Simulation summary

- PtPdGeSi (Pmn2_1): SevenNet-l3i5 (machine-learned potential) enthalpy of formation -0.57 eV per atom